HSE06-D3(BJ)//r2SCAN+rVV10 predicts that the reaction Cl* + H* → HCl(g) (recombinative desorption; both atoms leave one Ge atom) with both atoms from the first of two neighbouring top atoms that aren't dimerised (GeH-Cl and GeH-H) on otherwise H-covered germanium(001)-2×1, strained by −1.5% in-plane (2.48 nm² simulation cell) (remark: not checked against measurements) has an energy change of reaction, final state = separated products of 1.48 eV, an energy of reaction to the adsorbed products (desorption not included) of 1.23 eV and an E_des (product) of 0.24 eV.
r2SCAN+rVV10 gives the reaction O-H* + O-Zr(NEtMe)3* → (O)2Zr(NEtMe)2* + HNEtMe (later ligand exchange; following O-H* + Zr(NEtMe)4 → O-Zr(NEtMe)3* + HNEtMe; the grafted Zr is bonded to two O of the surface) on hydroxylated monoclinic ZrO2(-111), with 4.5 bridging OH per nm² (1.33 nm² cell) (remark: not checked against measurements) an overall reaction energy to separated products, best site found of 0.83 eV and an energy of reaction to the adsorbed products (desorption not included) of 0.62 eV.
r2SCAN+rVV10//rev-vdW-DF2 predicts that the reaction MoH2Cp2* + H* → MoHCp2* + H2* on Si-terminated Mo3Si(110) (remark: this method puts whole depositions too far uphill) has an energy of reaction with all species adsorbed separately of -0.38 eV.
RPBE//rev-vdW-DF2 predicts that H loss from CH3NH2* to give CH2NH2* and H* on Si-terminated C49-TiSi2(021) (a axis shortest, b axis longest) (remark: not checked against measurements) has an energy of reaction with all species adsorbed separately of -0.08 eV.
rev-vdW-DF2 predicts that (CH3)2NNH2* + O* → CH3N(CH2)NH2* + OH* on Ru(0001) (remark: not checked against measurements) has an energy of reaction with all species adsorbed separately of 0.23 eV.
RPBE//rev-vdW-DF2 predicts that the reaction Ir(acac)(CO)2* + H* → Ir(CO)2* + Hacac* on Ir(211) (Hacac: acetylacetone (enol), acac: acetylacetonate) (remark: this method puts whole depositions too far uphill) has an energy of reaction with all species adsorbed separately of -0.34 eV.
rev-vdW-DF2 gives the reaction CH2CCHC(CH2)OH(a) → CH2CCHC(CH2)O(a) + H(a) on PtSi(011), Si termination, b < a < c axis convention (remark: not checked against measurements) an energy of reaction with all species adsorbed separately of -0.74 eV.
rev-vdW-DF2 gives cyclo[CCHCHCHCH]* ⟶ cyclo[CCCHCHCH]* + H* on Al3Ta(110) with Al termination (remark: not checked against measurements) an energy of reaction with all species adsorbed separately of 0.54 eV.
r2SCAN+rVV10//rev-vdW-DF2 gives the reaction SiH4* + Cl* → SiH3* + HCl* on Mo/Si-terminated tetragonal MoSi2(110) (remark: not checked against measurements) an energy of reaction with all species adsorbed separately of 1.29 eV.
r2SCAN+rVV10//rev-vdW-DF2 gives the loss of one H atom from adsorbed CHNH2 to the Al/Ir-terminated IrAl(110) surface, leaving CHNH* and H* (remark: not checked against measurements) an energy of reaction with all species adsorbed separately of -0.34 eV.
rev-vdW-DF2 predicts that the loss of one H atom from adsorbed CH2OH to the Al/Rh-terminated RhAl(110) surface, leaving HCHO* and H* (remark: not checked against measurements) has an energy of reaction with all species adsorbed separately of -0.38 eV.
r2SCAN+rVV10 gives the reaction Si-O + H2O → Si-OH + H-O of one molecule with one Si-O bond in borophosphosilicate glass (BPSG) with 3 B and 2 P atoms per 14 Si atoms (Si28B6P4O75 cell) (one site chosen for a low-lying TS, d(Si–O) = 1.62 Å, ∠Si–O–Si = 144°, 4 O on the attacked Si, 2 Si on the leaving O) (remark: this method missed its lab check on reaction energies; the glass is a bond-switching model) a ΔEr with respect to the isolated gas molecule and the empty glass host (exothermic if < 0) of -0.46 eV.
RPBE//rev-vdW-DF2 predicts that the reaction Sc(N(CH3)2)* + H* → Sc* + HN(CH3)2* on Al/Sc-terminated Al3Sc(111) (remark: this method puts whole depositions too far uphill) has an energy of reaction with all species adsorbed separately of 0.74 eV.
rev-vdW-DF2 gives N(CH3)3(ads) → CH3N(CH2)CH3(ads) + H(ads) on Al-terminated Al3Ti(110) (remark: not checked against measurements) an energy of reaction with all species adsorbed separately of 0.29 eV.
r2SCAN+rVV10//rev-vdW-DF2 gives the reaction AlBr2* → AlBr* + Br* on W(110) (remark: this method puts whole depositions too far uphill; a bond is so stretched that an adsorbate may be little more than its pieces) an energy of reaction with all species adsorbed separately of -0.42 eV.
HSE06-D3(BJ)//r2SCAN+rVV10 predicts that the reaction [C2H5O]* + Hf(NMe2)4 → NMe2* + [C2H5O]Hf(NMe2)3 (Hf(NMe2)4 = tetrakis(dimethylamido)hafnium) at a full inhibitor layer of ethanol (bound by EtOH + OH* → C2H5O* + H2O; 3.4 per nm²), less one molecule per cell, on amorphous MoO3 with 4.1 OH per nm² (a model of molybdenum's native oxide) (1.46 nm² cell) (remark: not checked against measurements; its electronic state is in doubt; one patch of a glass that a learned potential made) has an energy change of reaction from isolated reactants to adsorbed products of -2.04 eV and a ΔEr for non-interacting reactants going to non-interacting products of -0.80 eV.
r2SCAN+rVV10 predicts that the reaction N-H* + Hf(OtBu)4 → N-Hf(OtBu)3* + tBuOH (Hf(OtBu)4 = tetrakis(tert-butoxo)hafnium) on β-phase Si3N4(0001) covered by 6.0 OH and 6.0 NH per nm² (1.50 nm² periodic slab model) (remark: not checked against measurements; the slab has a lower form) has a ΔEr for non-interacting reactants going to non-interacting products of -0.33 eV.
ωB97M-V//r2SCAN+rVV10 predicts that the reaction HfCpCl3 → Hf(C5H5)Cl2* + Cl* (HfCpCl3 = trichloro(cyclopentadienyl)hafnium) on a-WO3 surface (4.1 OH nm⁻²) representing the native oxide of tungsten (1.46 nm² periodic slab model) (remark: not checked against measurements; one patch of a glass that a learned potential made) has an energy change of reaction from isolated reactants to adsorbed products of 0.02 eV.
optB88-vdW//rev-vdW-DF2 predicts that the surface reaction SiF3I_ads → SiF3_ads + I_ads on NiSi(010) terminated by both Ni and Si atoms (axis convention b < a < c) (remark: not checked against measurements) has an energy of reaction with all species adsorbed separately of -1.24 eV.
optB88-vdW//rev-vdW-DF2 predicts that the dissociation step *Rh(CH2CHCH2)(CO) → *Rh(CH2CHCH2) + *CO on the (211) facet of Rh (remark: this method puts whole depositions too far uphill) has an energy of reaction with all species adsorbed separately of -0.04 eV.
r2SCAN+rVV10//rev-vdW-DF2 predicts that the reaction Al(N(CH3)2)2(iPr-amd)* → Al(N(CH3)2)(iPr-amd)* + N(CH3)2* on Al-terminated θ-CuAl2(001) (iPr-amd: N,N'-diisopropylacetamidinate) (remark: this method puts whole depositions too far uphill) has an energy of reaction with all species adsorbed separately of -0.18 eV.
optB88-vdW//r2SCAN+rVV10 gives the reaction HfCl4 → HfCl3* + Cl* at a full inhibitor layer of acetic acid (bound by AcOH → C2H3O2* + ½ H2; 7.2 per nm²), less one molecule per cell, on bare Pt(111) (1.67 nm² cell) (remark: not checked against measurements; includes a rearrangement of the surface; the inhibitors move aside, over an unknown barrier) an energy change of reaction from isolated reactants to adsorbed products of -1.53 eV.
optB88-vdW//rev-vdW-DF2 gives the elementary step MoOCl3* + * → MoCl3* + O* on Mo(110) (remark: this method puts whole depositions too far uphill) an energy of reaction with all species adsorbed separately of 0.08 eV.
RPBE//rev-vdW-DF2 predicts that the reaction Al(acac)(CH3)* → Al(acac)* + CH3* on Cu(111) (acac: acetylacetonate) (remark: this method puts whole depositions too far uphill) has an energy of reaction with all species adsorbed separately of 0.78 eV.